First-principles data

DSH run on CsRbPb2Cl6 (space group Pmn21) finished: theoretical lowest direct bandgap = 5.679 eV
HISS run on Pd4ZnCuAl2 (space group No. 65) finished: V/N = 13.8 Å³/atom
GGA-PBEsol run on CoSnO2 (space group No. 194) finished: elastic tensor component C33 = 315.7 GPa, elastic tensor component C44 = 31.15 GPa, Poisson's ratio (Hill) = 0.335, polycrystalline longitudinal elastic wave velocity vl = 5.819 km s⁻¹, transverse sound velocity vt of the polycrystalline aggregate = 2.899 km s⁻¹, elastic Debye temperature θD = 421.8 K
r²SCAN run on AuAlF6 (space group No. 148) finished: E_form = -2.29 eV/atom